Calculated properties

Within transition-state theory on HSE06-D3(BJ)//r²SCAN+rVV10, trimethylindium adsorbed on a full inhibitor layer of butanethiol (bound by BuSH + OH* → C4H9S* + H2O; 3.3 per nm²) on amorphous HfO2 film surface with an areal OH density of 6.7/nm² (supercell area of 1.19 nm²) (remark: not checked against measurements; one patch of a glass that a learned potential made; with estimated vibrations) is found to have a Arrhenius activation energy of molecular desorption (250 °C) of 0.94 eV, a log10 of the rate constant of molecular desorption in s⁻¹ (150 °C) of 7.8, a log10 of the rate constant of molecular desorption in s⁻¹ (250 °C) of 9.9 and a log10 of the rate constant of molecular desorption in s⁻¹ (350 °C) of 11.4.